Simulation summary

According to PBEsol, AgTlO2 in R-3m has a bulk elastic modulus of 102 GPa.